DFT results

monoclinic CrNb4V2SiO20 [Pm, #6]; r2SCAN+rVV10; density 3.25 g/cm³; energy above competing phases 22 meV/atom; cohesive energy 6.31 eV/atom
trigonal V3Se3I [P3m1, #156]; r2SCAN+D4 (remark: the magnetic order is undecided); magnetic moment 0.00 μB per atom
rhombohedral Ag4ScSn3Te8 [R-3m, #166]; DFT-r2SCAN; bulk modulus 51 GPa
Ga5TiO9F [C2/m]; rev-vdW-DF2; volume 11.0 Å³ per atom
Zn8Ga4TaSb3N16 [P1], (010) surface; DFT-r2SCAN; surface energy 1.38 J/m²
monoclinic Sr3Ni4 [C2/m, #12]; r2SCAN+rVV10 (remark: the magnetic order is undecided); largest atomic moment 0.43 μB; magnetisation 0.06 T; size of the spin polarisation at Fermi level 27 %; lead of parallel spins over the best other order 0.0 meV per magnetic atom
MnRhB2 [Amm2], (001) surface; DFT-r2SCAN; surface energy 2.05 J/m²
CuTe [R-3m]; r2SCAN+D4; density 6.58 g/cm³; energy above competing phases 56 meV/atom; states at Fermi level 0.58 per eV per atom; vs experiment: CuTe (orthorhombic, Pmmn): density = 7.09 g/cm³ (298 K)
BaPtAl [R-3m], (0001) surface; r2SCAN+rVV10; work function 2.73 eV
chalcopyrite CuBSe2; DD-r2SCANH with spin-orbit coupling; excess of the least direct gap over the band gap by DD-r2SCANH 0.00 eV
triclinic Bi3GeVMoO12(011) surface [P1, #1]; DFT-r2SCAN; surface energy 0.52 J/m²
tetragonal Mn2SbTe [I-42d, #122]; DFT-r2SCAN; volume 31.0 Å³ per atom